{"compound": "inverse spinel Zn2SnO4", "space_group": "Imma", "method": "r2SCAN + SOC", "intrinsic carrier conc. (T = 900 K) [cm^-3]": 6.2e+15}
{"compound": "Ca5Te4Se", "space_group": "Immm", "method": "r2SCAN + SOC", "intrinsic carrier conc. (T = 900 K) [cm^-3]": 1.8e+15}
{"compound": "KSb2", "space_group": "C2/m", "method": "HSE06 + SOC", "intrinsic carrier conc. (T = 600 K) [cm^-3]": 1.2e+17, "intrinsic carrier conc. (T = 900 K) [cm^-3]": 1.9e+18}
{"compound": "RuAsTe", "space_group": "P21/c", "method": "HSE06 + SOC", "intrinsic carrier conc. (T = 900 K) [cm^-3]": 1.2e+16}
{"compound": "Se", "space_group": "C2221", "method": "r2SCAN + SOC", "intrinsic carrier conc. (T = 900 K) [cm^-3]": 5e+16}
{"compound": "BiS2", "space_group": "P21", "method": "r2SCAN + SOC", "remark": "The undoped crystal's own electrons and holes change the coefficient by 10 μV/K or more up to 10¹⁸ per cm³ at 600 K and up to 10¹⁹ at 900 K, and the second set's often at heavier doping and lower temperature too. Those values, of which some even have their sign reversed, hang on the gap, and on giving electrons and holes the same relaxation time. r2SCAN usually makes a gap too narrow. HSE06 gives these bands a gap of 0.96 eV", "intrinsic carrier conc. (T = 600 K) [cm^-3]": 9.7e+16, "intrinsic carrier conc. (T = 900 K) [cm^-3]": 2.1e+18}
{"compound": "BaCuScS3", "space_group": "Cmcm", "method": "HSE06 + SOC", "intrinsic carrier conc. (T = 900 K) [cm^-3]": 1.3e+15}
{"compound": "Ge3TeSe2", "space_group": "P21/m", "method": "HSE06 + SOC", "intrinsic carrier conc. (T = 300 K) [cm^-3]": 3.7e+15, "intrinsic carrier conc. (T = 600 K) [cm^-3]": 6.6e+17, "intrinsic carrier conc. (T = 900 K) [cm^-3]": 5e+18}
{"compound": "AgO", "space_group": "I41/a", "method": "HSE06 + SOC", "intrinsic carrier conc. (T = 600 K) [cm^-3]": 6.3e+16, "intrinsic carrier conc. (T = 900 K) [cm^-3]": 2.1e+18}
{"compound": "HfSeS", "space_group": "P3m1", "method": "r2SCAN + SOC", "remark": "The undoped crystal's own electrons and holes change the coefficient by 10 μV/K or more up to 10¹⁸ per cm³ at 900 K, and the second set's often at heavier doping and lower temperature too. Those values hang on the gap, and on giving electrons and holes the same relaxation time. r2SCAN usually makes a gap too narrow. HSE06 gives these bands a gap of 1.28 eV", "intrinsic carrier conc. (T = 600 K) [cm^-3]": 1.8e+16, "intrinsic carrier conc. (T = 900 K) [cm^-3]": 7.2e+17}
{"compound": "InSiTe", "space_group": "R-3m", "method": "r2SCAN + SOC", "remark": "The undoped crystal's own electrons and holes change the coefficient by 10 μV/K or more up to 10¹⁸ per cm³ at 600 K and up to 10¹⁹ at 900 K, and the second set's often at heavier doping and lower temperature too. Those values, of which some even have their sign reversed, hang on the gap, and on giving electrons and holes the same relaxation time. r2SCAN usually makes a gap too narrow. HSE06 gives these bands a gap of 0.78 eV", "intrinsic carrier conc. (T = 300 K) [cm^-3]": 3.3e+14, "intrinsic carrier conc. (T = 600 K) [cm^-3]": 1.7e+17, "intrinsic carrier conc. (T = 900 K) [cm^-3]": 2.1e+18}
{"compound": "AgCuHgSiSe4", "space_group": "I-4", "method": "r2SCAN + SOC", "remark": "The undoped crystal's own electrons and holes change the coefficient by 10 μV/K or more up to 10¹⁸ per cm³ at 300 K, up to 10¹⁹ at 600 K and up to 10²⁰ at 900 K, and the second set's often at heavier doping and lower temperature too. Those values, of which some even have their sign reversed, hang on the gap, and on giving electrons and holes the same relaxation time. r2SCAN usually makes a gap too narrow. HSE06 gives these bands a gap of 0.80 eV", "intrinsic carrier conc. (T = 300 K) [cm^-3]": 1.8e+17, "intrinsic carrier conc. (T = 600 K) [cm^-3]": 2.8e+18, "intrinsic carrier conc. (T = 900 K) [cm^-3]": 1.2e+19}